Compound, Symmetry, Theory, Result
GaSc2N3, P3m1, PET-MAD-S 1.6 (machine-learned potential), single-crystal elastic constant C44 74.14 GPa; Voigt-Reuss-Hill Poisson ratio ν_VRH 0.352; polycrystalline longitudinal elastic wave velocity vl 6.574 km/s; polycrystalline transverse sound velocity 3.140 km/s; Debye temperature derived from elastic moduli 444.1 K
Mo-Fe-Ga compound Mo₃Fe₃Ga₂, R3̄m, MACE-MPA-0 (machine-learned potential), single-crystal elastic constant C44 48.77 GPa; Voigt-Reuss-Hill Poisson ratio ν_VRH 0.372; polycrystalline longitudinal elastic wave velocity vl 5.353 km/s; polycrystalline transverse sound velocity 2.414 km/s; Debye temperature derived from elastic moduli 339.8 K
YSc2In2N5, R3m, PET-MAD-S 1.6 (machine-learned potential), single-crystal elastic constant C44 89.72 GPa
scandium aluminum nitride Sc₄AlN₅, R3̄m, PBEsol, single-crystal elastic constant C44 151.7 GPa; Voigt-Reuss-Hill Poisson ratio ν_VRH 0.209; polycrystalline longitudinal elastic wave velocity vl 9.968 km/s; polycrystalline transverse sound velocity 6.046 km/s; Debye temperature derived from elastic moduli 906.2 K